crystal; system; method; density of states N(E) averaged over approximately EF ± 0.2 eV [states/eV per atom]
InCuAuHf; thin (110)-oriented layer, about 9 Å thick, with Ag for the outermost Cu; r²SCAN; 0.425